{"formula": "CuAgBaSeS", "sg": "C2/m, monoclinic", "xc": "LDA", "remark": "doubtful: the cell and its end members may not have kept one structure", "energy of mixing from BaAgCuSe2 and BaAgCuS2 in the Cmme structure [meV/atom]": 10.27}